Calculated properties

tetragonal Ti2Ru3Al(110) surface in P4/mmm, thickness t = 8.6 Å by N12 -> γ_surf 2.7 J/m2
orthorhombic HfMoN2(010) surface in Pnma, thickness t = 7.5 Å by PBEsol -> γ_surf 2.5 J/m2
orthorhombic La5P4As(010) surface in Immm, thickness t = 12.0 Å by SevenNet-l3i5 (machine-learned potential) -> γ_surf 0.6 J/m2
hexagonal Y3Au5(10-10) surface in P-62m, thickness t = 6.3 Å by PBEsol -> γ_surf 1.3 J/m2
rhombohedral V2Ru3Ge2(11-20) surface in R3m, thickness t = 6.2 Å by HSE06 (remark: doubtful: it includes the strain energy of another functional's geometry) -> γ_surf 2.5 J/m2
Pt3Al in Pm-3m, (311) surface, 5.8 Å film by HSE06 (remark: doubtful: it includes the strain energy of another functional's geometry) -> γ_surf 2.0 J/m2
tetragonal In8Sn(110) surface in I4/mmm, thickness t = 13.6 Å by PBEsol -> γ_surf 0.5 J/m2
Pd2In in C2/m, (110) surface, 7.4 Å film by HSE06 (remark: doubtful: it includes the strain energy of another functional's geometry) -> γ_surf 1.4 J/m2
Cs2MoO2S2 in C2/c, (001) surface, 8.7 Å film by r2SCAN -> γ_surf 0.1 J/m2
hexagonal InSn3(0001) surface in P63/mmc, thickness t = 8.2 Å by optPBE-vdW (remark: doubtful: it includes the strain energy of another functional's geometry) -> γ_surf 0.5 J/m2
Ca2Pd6Sn in P-3m1, (0001) surface, 6.0 Å film by r2SCAN -> γ_surf 1.0 J/m2
AgIn5 in Cmmm, (010) surface, 19.6 Å film by PBEsol -> γ_surf 0.4 J/m2
cubic Ti2Co6B(111) surface in Fm-3m, thickness t = 4.2 Å by r2SCAN (remark: doubtful) -> γ_surf 2.6 J/m2
BaPtZn in P-6m2, (11-20) surface, 4.4 Å film by r2SCAN -> γ_surf 0.6 J/m2
orthorhombic YIrGe(010) surface in Pnma, thickness t = 8.5 Å by r2SCAN -> γ_surf 1.6 J/m2
monoclinic Sr2VN3(001) surface in C2/c, thickness t = 6.1 Å by PET-OMAD-S (machine-learned potential) -> γ_surf 1.0 J/m2
tetragonal Nb5W2(100) surface in I4/mmm, thickness t = 8.0 Å by optPBE-vdW (remark: doubtful: it includes the strain energy of another functional's geometry) -> γ_surf 2.9 J/m2
orthorhombic Pb3SeTe2(100) surface in Pmmn, thickness t = 4.5 Å by PBEsol -> γ_surf 0.3 J/m2
cubic ScHfCuGa(110) surface in F-43m, thickness t = 9.2 Å by vdW-DF (remark: doubtful: it includes the strain energy of another functional's geometry) -> γ_surf 1.4 J/m2
tetragonal Hf2RuPdBi2(010) surface in I-42d, thickness t = 9.0 Å by HSE06 (remark: doubtful: it includes the strain energy of another functional's geometry) -> γ_surf 1.4 J/m2
tetragonal RuRh2Pt(100) surface in I4/mmm, thickness t = 3.8 Å by PBEsol -> γ_surf 2.9 J/m2
tetragonal AuAl(101) surface in P4/nmm, thickness t = 8.8 Å by LDA (remark: doubtful: it includes the strain energy of another functional's geometry) -> γ_surf 1.3 J/m2
Heusler ScCu2Ga(110) surface in Fm-3m, thickness t = 8.6 Å by HSE06 (remark: doubtful: it includes the strain energy of another functional's geometry) -> γ_surf 1.5 J/m2
monoclinic Ba2CN2I2(010) surface in C2/m, thickness t = 4.7 Å by HISS (remark: doubtful: it includes the strain energy of another functional's geometry) -> γ_surf 0.2 J/m2
cubic WAu(110) surface in Pm-3m, thickness t = 4.5 Å by r2SCAN -> γ_surf 1.2 J/m2
HfCu4Zn4 in I4/mmm, (100) surface, 8.4 Å film by HSE06 (remark: doubtful: it includes the strain energy of another functional's geometry) -> γ_surf 1.4 J/m2
tetragonal Cd5S4Se(100) surface in I-4, thickness t = 13.9 Å by r2SCAN -> γ_surf 0.8 J/m2
tetragonal Ta2AlO6(001) surface in P42/mnm, thickness t = 13.4 Å by PBEsol -> γ_surf 2.0 J/m2
tetragonal V8Pt(101) surface in I4/mmm, thickness t = 11.4 Å by optB88-vdW (remark: doubtful: it includes the strain energy of another functional's geometry) -> γ_surf 2.9 J/m2
NbRh4Al5 in P4/mmm, (110) surface, 4.2 Å film by PET-MAD-S 1.6 (machine-learned potential) -> γ_surf 2.1 J/m2
In2AlPAs2 in P-3m1, (10-10) surface, 13.4 Å film by rev-vdW-DF2 (remark: doubtful: it includes the strain energy of another functional's geometry) -> γ_surf 0.7 J/m2
tetragonal Mg2Rh2Al(100) surface in P4/mbm, thickness t = 9.4 Å by PBEsol -> γ_surf 2.0 J/m2